e + LaHCl2 → H + LaCl2+ + 2e (dissociative ionization, gas phase) / ωB97M-V//ωB97X-D3(BJ) (remark: not checked against measurements) / thermochemical threshold energy at 0 K: 8.86 eV